First-principles data

We ran DFT (r2SCAN) on Sb2O3 [P212121] and found that its energy of formation is -1.37 eV/atom. In experiments on Sb4O6 (cubic, Fd-3m), the formation enthalpy is -1440.6 kJ/mol (298 K).
We ran DFT (r2SCAN) on ScMg2Au2Zn2 [#166] and found that its energy of formation is -0.50 eV/atom.
We ran r²SCAN+U on CsMoF5 [#15] and found that its energy of formation is -2.92 eV/atom.
We ran r²SCAN+rVV10 on Y3BiSe6 [Cmc21] and found that its energy of formation is -1.68 eV/atom.
We ran r²SCAN+rVV10 on NpBrCl4 [#2] and found that its energy of formation is -1.72 eV/atom.
When C12H7Cl4NO2S [#2] is calculated with r²SCAN+rVV10, the energy of formation is -0.17 eV/atom.
When Zn2RhF8 [#12] is calculated with DFT (r2SCAN), the energy of formation is -2.14 eV/atom.
We ran DFT (r2SCAN) on LaCu2InSi [#129] and found that its energy of formation is -0.53 eV/atom.
When R-phase Mg23Al30 is calculated with DFT (r2SCAN), the energy of formation is -0.01 eV/atom.
We ran r²SCAN+rVV10 on LaY2Bi3 [P-3m1] and found that its energy of formation is -1.19 eV/atom.
When Sc3MgN [#11] is calculated with DFT (r2SCAN), the energy of formation is -0.83 eV/atom.
We ran DFT (r2SCAN) on Mg3Ag2Al [#123] and found that its energy of formation is -0.12 eV/atom.